In2S2Se [P-3m1, trigonal]; PBEsol; DOS near EF (about ±0.2 eV) 0.331 states/eV per atom
ordered SrZr0.5Hf0.5O3 [P4/mmm, tetragonal], at the lattice parameters of Sr2ZrTiO6; LDA; theoretical band gap 3.36 eV